{"compound": "rhombohedral BaTiO₃", "system": "+2% uniaxial strain along [0001], other dimensions held", "expt.": "unstrained BaTiO3 (tetragonal, P4mm): smallest direct gap 3.13 eV (single crystal, 298 K, from k^2 extrapolation, optical absorption edge)", "method": "hybrid DFT (HSE06)", "calculated smallest direct gap [eV]": 4.689}
{"compound": "monoclinic ZnSiO₃", "space_group": "C2/m, No. 12", "system": "at 6 GPa", "method": "DFT (r2SCAN)", "calculated smallest direct gap [eV]": 3.304}
{"compound": "rhombohedral Cd₂SeTe", "space_group": "R3m, No. 160", "method": "r2SCAN+D4", "calculated smallest direct gap [eV]": 0.654}
{"compound": "trigonal Sc₂AlGaN₄ (scandium aluminum gallium nitride)", "space_group": "P3m1, No. 156", "method": "DFT-PBEsol", "calculated smallest direct gap [eV]": 2.339}
{"compound": "orthorhombic Sn₂GeSiO₈", "space_group": "Cmmm, No. 65", "system": "+0.75% uniaxial strain along [010]", "method": "HSE06@PBE", "calculated smallest direct gap [eV]": 3.235}
{"compound": "SrC2", "space_group": "I4/mmm", "system": "on the lattice of BaC2", "method": "HSE06@PBE", "calculated smallest direct gap [eV]": 4.004}
{"compound": "monoclinic Ge₅SiN₈", "space_group": "Pm, No. 6", "system": "+1% uniaxial strain along [010]", "method": "HSE06@PBE", "calculated smallest direct gap [eV]": 3.974}
{"compound": "PbI₂ (lead iodide)", "system": "nanosheet, -1% biaxial strain in its plane", "method": "PBE0@PBE", "calculated smallest direct gap [eV]": 4.312}